Computed values

With HSE06, we obtain for K2Pb2O3 in R32 a calculated electronic band gap of 2.60 eV.
Calculations on CaPbClF3 in P4/nmm with vdW-DF3-opt2 yield a calculated electronic band gap of 3.72 eV.
With HSE06, we obtain for InTaSe2 in P-6m2 a calculated electronic band gap of 0.00 eV.
Calculations on LiAlSiS4 in P222 with r²SCANh yield a calculated electronic band gap of 4.07 eV.
With an optimally tuned hybrid with spin-orbit coupling, we obtain for LaTaSiO6 in P312 a calculated electronic band gap of 6.19 eV.
Calculations on HfP2 in P4/nmm with PBEsol yield a calculated electronic band gap of 0.00 eV.
With r2SCAN, we obtain for NaSc2BF2 in P-3m1 a calculated electronic band gap of 0.12 eV.
Calculations on KMgPO4 in Pna21 with HSE06 yield a calculated electronic band gap of 6.43 eV.
With HSE06, we obtain for NbO2I in P21/m a calculated electronic band gap of 1.67 eV.
Calculations on ErCuSi in P63/mmc with r2SCAN (remark: 4f levels left out) yield a calculated electronic band gap of 0.00 eV.
Calculations on K4PtTe2 in R-3m with HSE06 yield a calculated electronic band gap of 2.26 eV.
Calculations on Sr2Zr(CN2)4 in Pmna with r2SCAN yield a calculated electronic band gap of 2.84 eV.